[vdW-DF3-opt2] SrMg2PtIn (I4mm) (remark: doubtful: it includes the strain energy of another functional's geometry): formation energy = -0.55 eV/atom